First-principles data

DFT-PBEsol gives Ti2Ag3 in C2/m a lowest optical phonon at the zone centre (negative if imaginary) of 115.1 cm⁻¹.

DFT-PBEsol predicts that TiNbVW in F-43m (+1.5% biaxial strain parallel to (001), zero out-of-plane strain) has a lowest optical phonon at the zone centre (negative if imaginary) of 154.1 cm⁻¹.

DFT-PBEsol gives CoPb2 in I4/mcm a lowest optical phonon at the zone centre (negative if imaginary) of 65.79 cm⁻¹.

PET-OMAD-S (machine-learned potential) predicts that BaMgPd2Cd2 in P-3m1 (in the BaMgPd2Zn2 lattice) has a lowest optical phonon at the zone centre (negative if imaginary) of 39.01 cm⁻¹.

r2SCAN+rVV10 gives Zn4Se3Te in Pmm2 (+1.8% [100]/[001] shear strain) a lowest optical phonon at the zone centre (negative if imaginary) of 52.77 cm⁻¹.

r2SCAN+rVV10 gives SnCl2 in C2/m a lowest optical phonon at the zone centre (negative if imaginary) of -33.78 cm⁻¹.

HSE06+D3 predicts that SiBr4 in I-42m (at 4 GPa) has a lowest optical phonon at the zone centre (negative if imaginary) of 67.46 cm⁻¹.

PET-OMat-S (machine-learned potential) gives A15 Nb3Sn in Pm-3n a lowest optical phonon at the zone centre (negative if imaginary) of 79.98 cm⁻¹.

hybrid DFT (HSE06) predicts that HfTaN in Cmmm has a lowest optical phonon at the zone centre (negative if imaginary) of -28.39 cm⁻¹.

DFT-PBEsol gives Al2LaCu in F-43m a lowest optical phonon at the zone centre (negative if imaginary) of 95.98 cm⁻¹.

PET-OMat-S (machine-learned potential) gives Au4Al3 in I4/mmm a lowest optical phonon at the zone centre (negative if imaginary) of 30.99 cm⁻¹.

DFT (r2SCAN) predicts that Al2GeS in I-42d has a lowest optical phonon at the zone centre (negative if imaginary) of 104.2 cm⁻¹, a mean lattice thermal conductivity at 300 K of 16.78 W/(m K), a lattice thermal conductivity across the c axis at 300 K of 16.32 W/(m K), a lattice thermal conductivity along the c axis at 300 K of 17.72 W/(m K) and a mean lattice thermal conductivity at 300 K with a single isotope of each element of 17.54 W/(m K).

DFT-PBEsol gives BAl2P2Sb in P3m1 a lowest optical phonon at the zone centre (negative if imaginary) of 78.71 cm⁻¹, a mean lattice thermal conductivity at 300 K of 53.92 W/(m K), a lattice thermal conductivity across the c axis at 300 K of 63.90 W/(m K), a lattice thermal conductivity along the c axis at 300 K of 33.97 W/(m K) and a mean lattice thermal conductivity at 300 K with a single isotope of each element of 55.22 W/(m K).

hybrid DFT (HSE06) predicts that Ir5Ni in P4/mmm (-1% isotropic strain within the (110) plane) has a lowest optical phonon at the zone centre (negative if imaginary) of 83.41 cm⁻¹.

DFT (r2SCAN) predicts that ScInPbCl6 in P312 has a lowest optical phonon at the zone centre (negative if imaginary) of -29.67 cm⁻¹.

DFT-PBEsol gives Zn2CdGe3As6 in C2 a lowest optical phonon at the zone centre (negative if imaginary) of 52.25 cm⁻¹.